Compound	Symmetry	Case	Method	Remark	Theoretical bandgap [eV]
V5P4Br4	Cm, no. 8	under biaxial strain of +2% in the (001) plane	GGA-PBE	-	0.00
Sc2AlGaN4	P-1, no. 2	ordered P-1 structure with 80% unlike-atom pairs	PBE0	-	2.94
wolframite-type manganese tungsten oxide	-	-	GGA-PBEsol	doubtful	0.48
Ga3ScAl2N6	P31m, no. 157	-	GW (G₀W₀@PBE)	-	3.94
SrTiO2Se	Pmm2, no. 25	under 5 GPa	HSE06 hybrid DFT	-	2.26
Sr2FeSeO6	Fm-3m, no. 225	-	GGA-PBEsol	-	0.00
CsRbCd2F6	Fm-3m, no. 225	uniaxially strained by +1% along [111]	GGA-PBE	-	3.18
Sn2PtS4Se2	P3m1, no. 156	under 1 GPa	r2SCAN meta-GGA	-	0.28